DFT results

crystal & case & functional & average Bi 4f7/2 core-electron binding energy (CEBE) in the core-hole approach [eV] & range of Bi 4f7/2 core-level binding energies across sites [eV] \\
\hline
guanajuatite (bismuth triselenide) & element: Bi & r²SCAN, with a core hole & 157.31 & 0.02 \\